DFT results

Ag1 La1 S1 Te1 (R-3m, rhombohedral) | r²SCAN+rVV10 | d_NN(La–S) 2.82 angstrom | d_NN(Ag–Te) 2.85 angstrom